DFT results

orthorhombic Ag$_{2}$CuNi$_{3}$Sn$_{2}$ (space group Pmm2, No. 25) by DFT-LDA -> volume 14.2 Å³/atom
trigonal Li$_{2}$MnN$_{2}$ (space group P-3m1, No. 164), -1.5% uniaxial strain along [1-100] by LAK -> net spin moment 0.60 Bohr magnetons per atom
trigonal Al$_{2}$LuO$_{6}$Y (space group P-3m1, No. 164) by SevenNet-0 (machine-learned potential) -> G$_{H}$ 80.75 GPa, Young's modulus E in the Hill approximation 210.1 GPa, elastic stiffness constant C$_{11}$ 246.9 GPa, elastic stiffness constant C$_{12}$ 123.2 GPa, elastic stiffness constant C$_{13}$ 143.2 GPa, elastic stiffness constant C$_{33}$ 275.6 GPa
rhombohedral AsGaInP (space group R3m, No. 160), +1.5% uniaxial strain along [0001] by PET-OMat-S (machine-learned potential) -> volume 25.4 Å³/atom
cubic Mg$_{3}$P$_{4}$Sb$_{2}$ (space group P-43m, No. 215), +3.6% biaxial strain in the (001) plane by DFT (PBEsol) -> volume 26.0 Å³/atom
SnSi5C6 (space group Cm), -3.6% biaxial strain in the (001) plane, other dimensions held by DFT (PBEsol) -> hole effective mass (harmonic mean over directions) 0.776 m0, strain energy E$_{s}$ 50.41 meV atom⁻¹, avg. in-plane stress (+ = tension) -21.28 GPa
hexagonal Fe$_{2}$W (space group P6$_{3}$/mmc, No. 194), on the lattice of TiFe2 by DFT (PBEsol) (remark: doubtful) -> average nearest-neighbor distance 2.422 Å, mean distance between the tungsten site and the 16 closest atoms 2.752 Å
orthorhombic O$_{3}$S$_{6}$SeW$_{2}$ (space group Cmmm, No. 65) by r2SCAN meta-GGA -> calculated electronic band gap 0.00 eV